DFT results

At the r2SCAN level, HoHg2 [P6/mmm] shows a N(E_F) of 0.50 per eV per atom. According to r2SCAN, Al5Cu2Hf [I4/mmm] has a N(E_F) of 0.25 per eV per atom. According to r2SCAN, Mo5W2V2 [P-1] has a N(E_F) of 0.47 per eV per atom. According to r²SCAN+rVV10, Au6SrBa8 [R-3] has a N(E_F) of 0.56 per eV per atom. According to r2SCAN, Ba2Zn4Ga3Si [P-4m2] has a N(E_F) of 0.44 per eV per atom. At the r2SCAN level, ZnAuHf [P-62m] shows a N(E_F) of 0.24 per eV per atom. According to r2SCAN, In4Zn [I4/mmm] has a N(E_F) of 0.39 per eV per atom. According to r2SCAN, Sn2Al2Ba3 [Immm] has a N(E_F) of 0.35 per eV per atom. At the r2SCAN level, SrRu2IrGa4 [R-3m] shows a N(E_F) of 0.48 per eV per atom. At the r2SCAN level, CoCuSe4 [P2_1/c] shows a N(E_F) of 0.34 per eV per atom. At the r2SCAN level, Mo6BaSe8 [R-3] shows a N(E_F) of 0.54 per eV per atom. At the r²SCAN+rVV10 level, YbUTe4 [Imm2] shows a N(E_F) of 0.88 per eV per atom.